Calculated properties

[ωB97X-D3(BJ)] gaseous Al(CH3)F2: electric dipole moment = 2.30 D
[transition-state theory on rev-vdW-DF2//r²SCAN+rVV10] dried amorphous SiO2, with strained, exposed Si and 1.4 free OH per nm², reaction [C4H9S]* + Hf(NMe2)4 → NMe2* + [C4H9S]Hf(NMe2)3 (Hf(NMe2)4 = tetrakis(dimethylamido)hafnium) at a full inhibitor layer of butanethiol (bound by BuSH → C4H9S* + H*; 0.7 per nm²), 1.45 nm² cell, gas at 10 Pa (remark: not checked against measurements; an unconfirmed saddle; one patch of a glass that a learned potential made; the separated products may be too high; the slab has a lower form; with estimated vibrations): base-10 logarithm of the per-site net rate in s⁻¹ at 150 °C, assuming no competing reactions = -5.6, base-10 logarithm of the per-site net rate in s⁻¹ at 250 °C, assuming no competing reactions = -5.8, base-10 logarithm of the per-site net rate in s⁻¹ at 350 °C, assuming no competing reactions = -6.1
[r²SCAN+rVV10] isolated slab with 6 metal-atom layers built from bulk P42/nmc Hf0.5Zr0.5O2 in the (001) orientation, cations ordered in alternating Hf and Zr planes, 2 HCl added to each face of the 26 Å² surface cell, Miller indices for a 3.6 × 3.6 × 5.2 Å cell (remark: not checked against measurements): cation layer 1–2 spacing change vs. bulk (layer 1 at surface, avg. of both sides) = -1.1 %, cation layer 2–3 spacing change vs. bulk (layer 1 at surface, avg. of both sides) = 0.1 %, cation layer 3–4 spacing change vs. bulk (layer 1 at surface, avg. of both sides) = 0.1 %
[CCSD(T)//ωB97X-D3(BJ)] polar dissociation of an isolated HCNH molecule to HCN⁺ and H⁻ by electron impact, parent molecule: iminomethyl radical (remark: not checked against measurements): thermochemical onset at 0 K = 13.54 eV
[DFT-r2SCAN] non-crystalline Ga-Zn oxide of metal composition Ga:Zn = 1:1, O atom (bonded to 1 Ga and 2 Zn; 3.68 Å from the defect) at an O vacancy (charge +2; the missing O was bonded to 1 Ga and 2 Zn; nearest metals Ga at 1.8 Å, Zn at 2.1 Å, Zn at 2.2 Å, Ga at 3.2 Å and Zn at 3.5 Å) (remark: such values missed their lab check; a learned potential made the glass): ¹⁷O NMR quadrupolar coupling parameter C_Q = 4.29 MHz, EFG asymmetry parameter η = 0.33
[ωB97X-D3(BJ)] gaseous Cu(dmap)2, name: bis(1-dimethylamino-2-propoxo)copper: net atomic charge of copper in the Hirshfeld scheme = 0.57 e, Hirshfeld charge on each 1-dimethylamino-2-propoxo ligand = -0.29 e, Hirshfeld ρs(Cu) = 0.66, Hirshfeld spin population on each 1-dimethylamino-2-propoxo ligand = 0.17
[RPBE//rev-vdW-DF2] reaction TiI4(g) + 2 Si2H6(g) → TiSi2(s) + 2 SiI2(g) + 6 H2(g) (remark: this method missed its lab check, putting depositions too far uphill): reaction energy (electronic) = 2.51 eV, reaction free energy at 200 °C with each gas at 1 bar = -0.49 eV, reaction free energy at 300 °C with each gas at 1 bar = -1.05 eV, reaction free energy at 400 °C with each gas at 1 bar = -1.62 eV
[r²SCAN ΔSCF] 4H-silicon carbide, boron dopant on a silicon site paired with a fluorine dopant on a carbon site, 4H polytype, charge +2, on the Si site with 4 C at 1.88 to 1.89 Å and the C site with 4 Si at 1.88 to 1.90 Å, atom: C with 1 B at 1.63 Å and 3 Si at 1.91 to 1.92 Å, 1.6 Å from the defect (remark: such values missed their lab check): ΔEB(C 1s) relative to the same site in the perfect lattice = 0.86 eV, C 1s core-level binding energy shift relative to the average over C sites in the perfect crystal = 0.84 eV, C 1s BE shift due to initial-state effects, relative to the same lattice site in the pristine bulk = 0.89 eV, final-state relaxation contribution to the C 1s BE shift from the perfect-lattice value at the same site = -0.03 eV
[RPBE//rev-vdW-DF2] the reaction CH3OH* → CH3* + OH* on Ni/Si-terminated NiSi(111): barrier height from the adsorbed reactant to the transition state = 0.76 eV, energy of the activated complex relative to the reactant in the gas phase = 0.52 eV
[HSE06 ΔSCF on r²SCAN+rVV10 geometries] hydroxylated monoclinic HfO2(-111), with 2.3 terminal OH and 2.3 bridging OH per nm², surface Hf atom (bonded to 6 O, and to N of the adsorbate; 1.8 Å below the adsorbate-free surface's top heavy atom) beside the adsorbed product of the step O-Hf(C5H5)(NMe2)2* + H2O → O-Hf(C5H5)(NMe2)(OH)* + HNMe2 (earlier: HfCp(NMe2)3 binds at O-H and loses NMe2 as HNMe2), coverage 0.76 per nm² (remark: its lab check passed, but had no case like this; the product may have lower forms; less sure for a transition metal in a compound): Hf 4f7/2 BE shift from the substrate signal = 0.05 eV
[RPBE on r²SCAN+rVV10 geometries] one Bi adatom on free-standing monolayer h-BN with a four-atom hole (one N and its three neighbours) whose 6 rim atoms each carry one H (remark: the same calculation in r2SCAN+rVV10 missed its lab check): maximum binding energy over all sites, relative to the free atom (positive = bound) = -0.13 eV, ETS − E_free atom for penetration through the sheet = 2.81 eV, relative energy of the deepest site (zero: adatom on pristine sheet) = 0.01 eV, energy at the top of the pass-through path measured from the adatom state on the pristine monolayer = 2.69 eV
[RPA@PBEsol//r²SCAN+rVV10] atomic chlorine adsorbate on unpassivated TiN(100), θ = 0.86 nm⁻² (remark: not checked against measurements): adsorption energy (negative if bound) = -3.57 eV
[optB88-vdW//r²SCAN+rVV10] W(110) (clean surface), reaction EtI → C2H4* + I* + H* (in which further bonds part too; EtI = iodoethane), supercell area of 1.13 nm² (remark: r2SCAN+rVV10 missed its lab check on barriers; a structure isn't fully relaxed): activation barrier relative to the adsorbed state = 0.23 eV, ETS relative to the separated reactants = -1.07 eV
[ωB97M-V//ωB97X-D3(BJ)] gas-phase proton-transfer reaction WOCl4 + CH3OH → WO(CH3O)Cl3 + HCl (remark: this method missed its lab check on transition metals' reaction enthalpies): enthalpy of reaction at 298 K = -37.7 kJ/mol, ΔrG(100 °C, 1 bar) = -33.1 kJ/mol, ΔrG(200 °C, 1 bar) = -31.6 kJ/mol, ΔrG(300 °C, 1 bar) = -30.2 kJ/mol, ΔrG(400 °C, 1 bar) = -28.9 kJ/mol
[scalar-relativistic LDA] W–Ir pair (neutral atoms, isolated), zero of energy at infinitely separated atoms, lowest electronic state obtained (remark: not checked against measurements): interaction potential at an internuclear distance of 1 Å = 280.8 eV
[ωB97M(2)//PBE0-D3(BJ)] the gas-phase reaction Li(hfac) → Li + hfac, hfac: hexafluoroacetylacetonato (remark: not checked against measurements): BDE at 298 K = 526.5 kJ/mol